| Formula | Space group | Theory | Real relative permittivity (n² − k²) at 633 nm | ε_2 at 633 nm |
|---|---|---|---|---|
| Zr7Bi | Fm-3m, cubic | DFT-r2SCAN | -1.0 | 21 |
| LaMg6Ag4 | P-6m2, hexagonal | DFT-r2SCAN | -13 | 11 |